According to DFT-r2SCAN, GaSb [F-43m] (under negative hydrostatic pressure) has a hydrostatic tensile stress (at 0.8% mean linear strain) of 1.20 GPa, a hydrostatic tensile stress (at 2% mean linear strain) of 2.72 GPa, a hydrostatic tensile stress (at 4% mean linear strain) of 4.72 GPa, a hydrostatic tensile stress (at 6% mean linear strain) of 6.12 GPa, a hydrostatic tensile stress (at 8% mean linear strain) of 7.03 GPa and a hydrostatic tensile stress (at 10% mean linear strain) of 7.61 GPa.